{"formula": "Rh2Ag2Cu10TaAl", "sg": "Fmm2, orthorhombic", "xc": "r²SCAN-L", "near-Fermi-level density of states (DOS, window half-width ≈ 0.4 eV) [states/eV per atom]": 0.606}
{"formula": "Sr6Te5Se", "sg": "C2/m, monoclinic", "xc": "HSE06", "density ρ [g/cm3]": 4.724, "average nearest-neighbor distance ⟨d_NN⟩ [Å]": 3.260, "unit cell dimension a [Å]": 8.120, "lattice parameter b [Å]": 14.06, "length of lattice vector c [Å]": 8.116, "conventional unit cell angle β [degrees]": 109.5}